First-principles data

r2SCAN gives Ti substituting for Si at the coincidence interface of C54 TiSi2(001) with Ti-terminated TiN(111) (substituting on the most open Si site, one antisite atom per 1.38 nm², matched at 7:19 surface cells, rotated by 4.2°, TiN strained by -3.1% and -3.6%, with a the shortest axis and c the longest) (remark: not checked against measurements; an idealized interface, with no sites tried inside the TiN; a lower, rearranged form isn't counted; may not be fully relaxed; the host has moments that may be an artifact; the interface was relaxed in a higher electronic state) a solute segregation energy, referenced to a substitutional site in bulk TiSi$_{2}$ (negative values favour segregation) of -0.62 eV. r2SCAN predicts that substitutional Sn on Ti sites at the (011) twin boundary of C54-TiSi$_{2}$ (one solute atom per 1.13 nm², Miller indices for the setting with short a, intermediate b and long c) (remark: not checked against measurements) has an energy change on moving the solute from a substitutional site in bulk TiSi$_{2}$ to the most stable segregation site of -0.95 eV.